First-principles data

1. wurtzite AlN, defect pair of silicon on the aluminum site and scandium on the aluminum site, charge 0, spin 1/2, about C1 symmetry, nucleus: Al with 4 N at 1.87 to 1.90 Å, 5.29 Å from the atom with the most spin: DD-PBE0 on HSE06 geometries (remark: the isotropic part lacks core polarization) ²⁷Al isotropic hyperfine coupling constant 25.6 MHz, ²⁷Al dipolar hyperfine coupling b (A∥ = a_iso + 2b) 0.88 MHz
2. sapphire (Al₂O₃), defect pair of hafnium on the aluminum site and fluorine on the oxygen site, charge -1, spin 1/2, about C1 symmetry, nucleus: Al with 1 F at 1.76 Å and 5 O at 1.93 to 2.01 Å, 3.01 Å from the atom with the most spin: DFT-HSE06 (remark: the isotropic part lacks core polarization) ²⁷Al isotropic hyperfine coupling constant 67.2 MHz, ²⁷Al dipolar hyperfine coupling b (A∥ = a_iso + 2b) 6.04 MHz